First-principles data

At the HSE level, titanium on the hafnium site (Ti_Hf) in monoclinic HfO2 (in its lowest form at each charge) (remark: not checked against measurements) shows an E(+1/0) - E_VBM of 0.32 eV, a pressure coefficient of the (+1/0) transition level relative to the valence band maximum of 0 meV/GPa and a d(EC − ET)/dp, +1/0 level of 0 meV/GPa.
According to rev-vdW-DF2, WSe2 (2H, freestanding monolayer) with an in-plane pair of adjacent V_Se defects (remark: such values missed their lab check) has an E(0/-1) - E_VBM of 1.32 eV, an E_CBM - E(0/-1) of 0.28 eV, an ε(0/-1) − E_vac of -3.99 eV, an E(-1/-2) - E_VBM of 2.07 eV, an E_CBM - E(-1/-2) of -0.47 eV and an ε(-1/-2) − E_vac of -3.25 eV.
At the HISS level, nitrogen in an interstitial position (N_i) in beta-Ga2O3 (net spin 1 μB at charge +4 and 0 μB at charge +3) (remark: the same atoms are lower as another defect; this method missed its lab check) shows an E(+4/+3) - E_VBM of 1.11 eV and an E_CBM - E(+4/+3) of 4.28 eV.
According to HSE, Fe on Si's site in α-quartz SiO2 (P3221) (in its lowest form at each charge) (remark: not checked against measurements) has an E(0/-1) - E_VBM of 2.26 eV, a pressure coefficient of the (0/-1) transition level relative to the valence band maximum of 49 meV/GPa and a d(EC − ET)/dp, 0/-1 level of 56 meV/GPa.
At the DD-r2SCAN level, tin on the indium site neighboring nitrogen on the oxygen site (Sn_In–N_O) in monoclinic InGaZnO4 (P2/m) (with its cations ordered, in its lowest form at each charge) (remark: the pair may not be bound; not checked against measurements) shows an E(+1/0) - E_VBM of 1.59 eV, a pressure coefficient of the (+1/0) transition level relative to the valence band maximum of -19 meV/GPa and a d(EC − ET)/dp, +1/0 level of 42 meV/GPa.
At the DD-PBE0 on r2SCAN geometries level, Cu_i in amorphous HfAl2O5 (mean over cells' lowest sites) (remark: not checked against measurements; a learned potential made the glass; a charge between them is left out, as it didn't stay on the guest) shows an E(+1/-1) - E_VBM of 5.19 eV.
At the r2SCAN with HSE06 band edges + a hydrogenic model with r2SCAN's band mass level, lithium in an interstitial position (Li_i) in anatase TiO2 (remark: a lower state may be missing; the host's gap is unsure) shows an E(+1/0) - E_VBM of 3.63 eV and an E_CBM - E(+1/0) of 0.00 eV.
According to r2SCAN with HSE06 band edges, arsenic in an interstitial position (As_i) in beta-Si3N4 (P6_3/m) (remark: a lower state may be missing; a charge may not be stable; an unsure finite-size correction; the carriers may be the host's own; the host's gap may be too narrow) has an E(+3/+2) - E_VBM of 0.14 eV and an E_CBM - E(+3/+2) of 5.63 eV.